{"compound": "Ga2O5Sr2", "space_group": "#46", "method": "DFT-r2SCAN", "modulus of rigidity [GPa]": 58, "modulus of elasticity [GPa]": 151}